1. Co6Ge2MgSi4 (space group P3m1): r2SCAN (remark: doubtful: the cell and its end members may not have kept one structure) energy of mixing from MgCo6Ge6 and MgCo6Si6 in the P6/mmm structure 0.668 meV/atom